According to MACE-MPA-0+D3(BJ) (machine-learned potential), AgLiS [Cmcm] has an incompressibility of 30 GPa.
According to r2SCAN meta-GGA, hexagonal niobium disilicide (ε_biax = -1.2% in the (0001) plane) has an out-of-plane strain normal to (0001) of 0.399 %.
According to GFN1-xTB (tight binding), Ga6PAs5 [P3m1, #156] has a shear modulus (VRH average) of 28.62 GPa, an E_VRH of 73.74 GPa, a single-crystal elastic constant C11 of 101.2 GPa, a single-crystal elastic constant C12 of 40.70 GPa, a single-crystal elastic constant C13 of 33.95 GPa and a single-crystal elastic constant C33 of 103.2 GPa.
At the DFT-LDA level, AgIn2Au [Cmmm, #65] shows a heat of formation of 0.0 eV per atom.
At the DFT (PBEsol) level, MnSnSe3 [R3, #146] (ε_[0001] = +2%, uniaxial) shows a net magnetic moment μ of 0.7 μB/atom.
According to EAM (force field), TiWAl2Co2 [Imm2, #44] (remark: doubtful: it relaxed to a cell whose proportions differ from the given one's by over 8%) has a cell volume per atom of 15 Å3/atom.
According to rigid-ion Morse (force field), tausonite (strontium titanate) (ε_biax = +2% in the (111) plane) has a strain energy per atom of 10.86 meV/atom and a mean in-plane stress σ∥ (positive = tensile) of 6.960 GPa.
At the DFT-LDA level, In2GaAlSb4 [Cm] (+4.5% biaxial strain in the (001) plane) shows a cell volume per atom of 32 Å3/atom.
At the DFT (PBEsol) level, GaAl2AsSb2 [P3m1, #156] (ε_biax = -2.25% in the (0001) plane) shows a strain energy per atom of 11.17 meV/atom and a mean in-plane stress σ∥ (positive = tensile) of -3.072 GPa.
According to WC, InAl3P2As2 [Pmm2, #25] has a hole effective mass (harmonic mean over directions) of 0.245 m_0.
According to DFT (PBE), ZnIn2SiO6 [R-3, #148] (ε_biax = +3% in the (0001) plane) (remark: doubtful) has a hole effective mass (harmonic mean over directions) of 2.148 m_0.
According to DFT (PBEsol), YNi2Si2 [I4/mmm] (+2% uniaxial strain along [001]) has an average transverse strain of -0.716 %.
According to SevenNet-0 (machine-learned potential), Hf2N2Te [P-3m1, #164] has a lowest ω_opt(Γ) (< 0 if imaginary) of 78.20 cm-1.
At the DFT (PBEsol) level, wurtzite gallium bismuthide shows a single-crystal elastic constant C44 of 17.58 GPa, a polycrystalline Poisson's ratio ν (Hill average) of 0.281, a longitudinal wave velocity of the polycrystalline aggregate of 3.113 km/s, a transverse sound velocity vt of the polycrystalline aggregate of 1.716 km/s and a Debye temperature ΘD from the average sound velocity of 180.1 K.
According to DFT-LDA, Sn2HfS6 [P-3m1] (-3% biaxial strain in the (0001) plane) has a calculated direct band gap of 1.341 eV.
At the PBE+D3(BJ) level, SbVSe4 [P6_3/mmc, #194] shows a near-Fermi-level density of states (DOS, window half-width ≈ 0.4 eV) of 0.642 states/eV per atom, a spin polarization near EF of 41.30 % and a largest local spin magnetic moment μ_spin of 1.181 Bohr magnetons.
According to PBE+D3(BJ)-ATM, SnZrO3 [R3m, #160] (ε_biax = +0.5% in the (0001) plane) (remark: without LO-TO splitting) has a highest optical phonon frequency at Γ of 562 cm-1.
According to PET-OMat-S (machine-learned potential), Cd2PCl [R3m, #160] ((0001) biaxial strain, ε∥ = +2.4%, ε⊥ = 0) has a strain energy per atom of 9.925 meV/atom and a mean in-plane stress σ∥ (positive = tensile) of 2.100 GPa.
Measurements on BaSe (Fm-3m) find a smallest direct gap of 3.66 eV (NaCl type, single crystal, 2 K, direct gap at X point). According to r2SCAN+D3(BJ), rock-salt barium selenide [Fm-3m, #225] has a calculated direct band gap of 2.535 eV.
According to optB88-vdW, ordered PtS0.5Se1.5 [P2/m, #10] (remark: doubtful: the average over energy may be far from the value at the Fermi level itself, and can even change the other way) has a near-Fermi-level density of states (DOS, window half-width ≈ 0.4 eV) of 0.224 states/eV per atom.
At the DFT (PBEsol) level, Hf2ZrTaSi4 [Pmm2, #25] shows a mass density of 9.126 g/cm³, a mean nearest-neighbour (NN) spacing of 2.654 Å, an a of 3.774 Å, a lattice parameter b of 7.478 Å, a c of 4.781 Å and an average distance from the Ta site to its 12 nearest neighbors of 2.909 Å.
At the DFT (PBEsol) level, La2MnSb4 [P-4m2, #115] (under +1.8% shear between [100] and [001]) shows a near-Fermi-level density of states (DOS, window half-width ≈ 0.4 eV) of 0.492 states/eV per atom, a largest local spin magnetic moment μ_spin of 3.179 Bohr magnetons, a strain energy per atom of 0.800 meV/atom and a shear component of the stress tensor of 0.540 GPa.
According to r2SCAN meta-GGA, PtAg [P-6m2] has a cell volume per atom of 16 Å3/atom.
According to vdW-DF, Sn2Si3Ge5 [I-4m2] (+2.4% biaxial strain in the (001) plane) has a cell volume per atom of 28 Å3/atom.